Relaxed structures from a DFT study of a free-standing (112) film of 8 cation layers cut from tetragonal (P42/nmc) Hf0.5Zr0.5O2; indexed on a 3.6 × 3.6 × 5.2 Å cell, Hf and Zr in alternate planes, with 2 × (O replaced by 2 F) on each face per 37 Å² cell

They can include metastable forms, forms that only their symmetry keeps from distorting, and reference structures, such as a clean host or a free molecule. Many lattices were held, and may come from another functional. Learned potentials proposed many of the starting structures, and made any amorphous part.

A film (8 F, 8 Hf, 28 O and 8 Zr atoms), relaxed in r2SCAN+rVV10:
52
Lattice="5.0625 0 0 0 7.2434 0 0 0 30.3" pbc="T T F"
F 3.104 0.442 7.018
F 2.21 3.594 7.028
F 3.886 5.578 8.523
F 0.708 1.301 8.591
Zr 2.538 0.312 8.809
Hf 2.452 4.037 8.852
O 1.417 5.855 8.932
O 3.278 2.224 9.342
O 0.745 3.648 9.884
Zr 0.056 5.677 10.444
O 3.778 0.057 10.548
Hf 4.991 1.926 10.538
O 1.224 0.329 10.828
O 3.361 4.511 10.77
O 3.796 2.172 12.188
O 0.802 5.155 12.243
Hf 2.509 0.528 12.438
O 1.258 2.402 12.364
Zr 2.576 4.039 12.573
O 3.335 6.02 13.04
O 0.772 0.226 13.6
Zr 0.029 2.177 14.084
Hf 0.026 5.688 14.193
O 3.825 3.87 14.287
O 3.249 1.124 14.388
O 1.294 4.02 14.466
O 3.825 5.995 15.832
O 0.718 1.648 15.911
O 1.294 6.145 16.012
Hf 2.557 4.328 16.106
Zr 2.561 0.595 16.216
O 3.303 2.546 16.701
O 0.805 3.996 17.261
Zr 0.045 5.975 17.726
O 3.79 0.37 17.936
Hf 5.041 2.244 17.862
O 1.266 0.6 18.11
O 3.334 4.861 18.056
O 3.755 2.443 19.471
O 0.831 5.506 19.53
Hf 2.461 0.847 19.762
O 1.248 2.716 19.751
Zr 2.588 4.339 19.856
O 3.276 6.369 20.417
O 0.747 0.549 20.957
O 3.948 4.162 21.367
Hf 4.984 5.98 21.447
Zr 0.007 2.462 21.49
F 3.239 1.472 21.709
F 1.354 4.434 21.775
F 0.567 2.328 23.282
F 4.754 6.417 23.274
